Simulation summary

With r2SCAN+rVV10, we obtain for one Nb atom on free-standing monolayer 1H-WSe2 with a vacancy of one W and three of its Se neighbours (cut from the upper face) (where it lands from below) a Bader charge of Nb of 1.20 e, a Hirshfeld spin population of Nb, N↑ − N↓ of 0.04 μB, a total magnetization of 1 μB, a nearest-neighbour Nb–Se distance of 2.52 Å and a nearest-neighbour Nb–W distance of 3.08 Å.